rev-vdW-DF2 gives the surface reaction Ru(cyclo[CCH<sub>2</sub>CH<sub>2</sub>CHCHCH<sub>2</sub>CH<sub>2</sub>CH])(CO)<sub>3</sub>_ads → Ru(CO)<sub>3</sub>_ads + cyclo[CCH<sub>2</sub>CH<sub>2</sub>CHCHCH<sub>2</sub>CH<sub>2</sub>CH]_ads on Ru(0001) (remark: this method missed its lab check; a ligand is bound by another atom than usual; the saddle is mainly another motion than the bond's breaking) an E<sub>TS</sub> − E<sub>IS</sub>, with the adsorbed reactant as initial state of 0.05 eV. optB88-vdW//rev-vdW-DF2 gives the reaction N2H4* → 2 NH2* on Mo(321) (remark: the same calculation in rev-vdW-DF2 missed its lab check) an E<sub>TS</sub> − E<sub>IS</sub>, with the adsorbed reactant as initial state of 0.12 eV and a saddle-point energy with respect to the gaseous reactant of -1.73 eV. rev-vdW-DF2 gives breakdown of CHCCHCHCHC already adsorbed on iridium (111) into CCHCHCHC* and CH* (remark: this method missed its lab check) an E<sub>TS</sub> − E<sub>IS</sub>, with the adsorbed reactant as initial state of 0.99 eV. r²SCAN+rVV10//rev-vdW-DF2 predicts that NH<sub>2</sub>(ads) → NH(ads) + H(ads) on the Rh(211) surface (remark: the same calculation in rev-vdW-DF2 missed its lab check; the slab's lower magnetic state isn't used) has an E<sub>TS</sub> − E<sub>IS</sub>, with the adsorbed reactant as initial state of 1.29 eV.